Calculated properties

At the DFT (PBEsol) level, the (0 1 0) ZnSrO<sub>2</sub> surface (Pnma) (5.0 Å thick film) shows an electron affinity χ of 2.92 eV.
At the vdW-DF2 level, a sheet of Ge3As2P (C2/m) (1 layer) shows an electron affinity χ of 4.12 eV.
At the DFT (PBEsol) level, the (1 0 0) Mg<sub>3</sub>SSe<sub>2</sub> surface (Immm) (7.6 Å thick film) shows an electron affinity χ of 3.71 eV.
At the hybrid DFT (HSE06) level, a neutral Se vacancy defect (next to 2 Al and 1 Ga) in a sheet of AlGaSe<sub>3</sub> (supercell size: 60 atoms) (remark: doubtful) shows an electron affinity χ of 3.91 eV.
In the lab, SnO2 (P42/mnm) shows an electron affinity of 4.5 eV. According to DFT (PBEsol), the (1 0 1) rutile SnO<sub>2</sub> surface (P4<sub>2</sub>/mnm) (10.7 Å thick film) has an electron affinity χ of 6.55 eV.
At the DFT (r2SCAN) level, the (100) surface of MgAl2GeN4 (I-42m) (11.3 Å film) shows an electron affinity χ of 5.77 eV.
According to hybrid DFT (HSE06), a (11-20) surface slab of PbMg<sub>2</sub>S<sub>3</sub> (roughly 8 angstroms thick, using the ordered phase's crystallographic axes, outermost lead atoms replaced by zinc) has an electron affinity χ of 4.15 eV.
According to DFT (r2SCAN), the (110) surface of MoReS2Te2 (Imm2) (10.0 Å film) has an electron affinity χ of 4.43 eV.
At the hybrid DFT (HSE06) level, the (1 0 0) HgCd<sub>2</sub>Te<sub>3</sub> surface (Pmn2<sub>1</sub>) (9.2 Å thick film) shows an electron affinity χ of 3.82 eV.
According to hybrid DFT (HSE06), the (1 0 0) AgBaSF surface (P4/nmm) (8.4 Å thick film) has an electron affinity χ of 2.10 eV.
According to DFT (PBEsol), the (100) surface of RaAgSF (P4/nmm) (8.6 Å film) has an electron affinity χ of 2.52 eV.
According to DFT (r2SCAN), the (1 1 0) SnIn<sub>2</sub>S surface (I-42d) (8.8 Å thick film) has an electron affinity χ of 3.81 eV.
According to DFT (LDA), the (11-20) InAgSeTe surface (R3m) (6.7 Å thick film) has an electron affinity χ of 4.94 eV.
At the hybrid DFT (HSE06) level, the (0 0 1) AlBa<sub>2</sub>LiS<sub>4</sub> surface (P2<sub>1</sub>/m) (15.6 Å thick film) shows an electron affinity χ of 1.31 eV.
At the DFT (r2SCAN) level, the (10-10) RhKTe<sub>2</sub> surface (P-3m1) (17.7 Å thick film) shows an electron affinity χ of 3.63 eV.
According to hybrid DFT (HSE06), the (11-20) Cd<sub>3</sub>MgSeTe<sub>3</sub> surface (P3m1) (6.8 Å thick film) has an electron affinity χ of 3.43 eV.